Calculated properties

| formula | symmetry | case | method | remark | result |
|---|---|---|---|---|---|
| Al2O3-covered Al0.25Ga0.75N(0001) | - | N atom (bonded to 3 Ga at 1.87 to 1.98 Å and 1 Al at 1.94 Å; 3.2 Å from the defect's centre; 6.1 Å into the Al0.25Ga0.75N from the interface at the N face (000-1) of Al0.25Ga0.75N) at an N vacancy (charge +3; 6.1 Å into the Al0.25Ga0.75N from the interface at the N face (000-1) of Al0.25Ga0.75N) in a stack | HSE06 | one small model of the interface; the glass has partly ordered | ground-state IAO charge of N -0.89 e |
| amorphous In-Ga-Zn-O (In:Ga:Zn = 1:3:6) | - | Zn atom (bonded to 4 O; 3.85 Å from the defect) at an O vacancy holding two H (charge 0; as two H on metals; the missing O was bonded to 1 In, 1 Ga and 1 Zn; nearest metals Ga at 2.2 Å, Zn at 2.2 Å, In at 2.3 Å, Zn at 3.3 Å and Zn at 3.5 Å) | LAK on r2SCAN geometries | such values missed their lab check; a learned potential made the glass | ⁶⁷Zn quadrupolar coupling constant C_Q 24.3 MHz |
| Au | Fm-3m | Co on Au's site next to a vacancy of Au, in the lowest form on its migration path | GGA-PBEsol | - | local magnetic moment on the solute atom 1.8 μ_B; difference in total spin moment between the defective and perfect supercells, M(defect) − M(perfect) 1.7 μ_B |
| P2O5-SiO2 glass with an atomic ratio Si:P of 8:1 (model composition Si32P4O74) | - | one H2 molecule | transition-state theory on PBE0-D3(BJ) on r2SCAN+rVV10 geometries | not checked against measurements; the glass is a bond-switching model; uncertain by an order of magnitude or more; a real film may be far more permeable | log10 of the permeability coefficient in mol/(m·s·Pa) at infinite dilution and 25 °C, median over 5 simulation cells -20.3; log10 of the permeability coefficient in mol/(m·s·Pa) at infinite dilution and 200 °C, median over 5 simulation cells -17.7; log10 of the permeability coefficient in mol/(m·s·Pa) at infinite dilution and 400 °C, median over 5 simulation cells -16.3; log10 of the permeability coefficient in mol/(m·s·Pa) at infinite dilution and 900 °C, median over 5 simulation cells -14.8 |
| amorphous SiO2 with 4.1 F per nm² | - | reaction F* + HfCp(NMe2)3 → NMe2* + Hf(C5H5)F(NMe2)2 (HfCp(NMe2)3 = (cyclopentadienyl)tris(dimethylamido)hafnium), 1.45 nm² cell | HSE06-D3(BJ)//r2SCAN+rVV10 | r2SCAN+rVV10 missed its lab check on barriers; a higher saddle may lie on the way; a lower path may exist; one patch of a glass that a learned potential made; the slab has a lower form | activation barrier from the adsorbed state -0.01 eV; energy of the transition state with respect to the separated reactants -0.91 eV; largest barrier from any local minimum along the path 0.09 eV |
| bare W(110) | - | reaction Zr(NMe2)4 → C8H23N4Zr* + H* (by C-H scission; Zr(NMe2)4 = tetrakis(dimethylamido)zirconium) at a full inhibitor layer of aniline (bound by aniline → C6H6N* + ½ H2; 2.0 per nm²), 1.48 nm² cell | r2SCAN+rVV10 | not checked against measurements; its electronic state is in doubt | activation barrier from the adsorbed state 0.51 eV |
| gaseous TiH(NHMe)3 | - | name: hydridotris(methylamido)titanium | ωB97M-V//ωB97X-D3(BJ) | - | Ti 3d character of the excess-electron orbital in the relaxed anion 92 %; r_rms (added-electron orbital, anion at its optimized geometry) 1.1 Å |
| single In atom adsorbed on graphene | - | - | transition-state theory on r2SCAN+rVV10 | this method missed its lab check on barriers; the prefactor is assumed, and may be tenfold off | hopping rate per path in the easiest direction at 25 °C 2.4e+11 s⁻¹ |
| gaseous AsH(OMe)⁺ | - | singlet, cation of: hydrido(methoxo)arsenic | ωB97X-D3(BJ) | - | arsenic–hydrogen distance (centre to ligand) 1.536 Å; As–O distance 1.674 Å; H–As–O valence angle 97 deg |
| pristine NiSi(010) in the Pnma setting with b as the smallest lattice parameter | - | surface Ni atom (bonded to 4 Si, and to Br of the adsorbate; 0.2 Å above the adsorbate-free surface's top heavy atom) beside intact adsorbed HBr, coverage 0.89 per nm² | RPBE ΔSCF on r2SCAN+rVV10 geometries | its lab check passed, but had no case like this; the thin slab distorts; the surface is metastable, as it has a lower form; at best metastable, as a reacted form is lower | Ni 2p3/2 core-level shift with respect to the substrate line -0.83 eV |
| TaSi2 (tantalum disilicide) | P6222 | V_Si×, removed Si referred to the pure element | RPBE on rescaled r2SCAN geometries | not checked against measurements | formation energy 1.82 eV |
| gas-phase reaction Cr(acac)3 + NH3 → Cr(NH2)(acac)2 + Hacac | - | acac: acetylacetonato | ωB97M-V//PBE0-D3(BJ) | not checked against measurements | reaction enthalpy change, ΔH_rxn (298 K) 160.1 kJ/mol; ΔGr at 298 K and 1 bar 141 kJ/mol; ΔGr at 500 K and 1 bar 126 kJ/mol; ΔGr at 700 K and 1 bar 110 kJ/mol |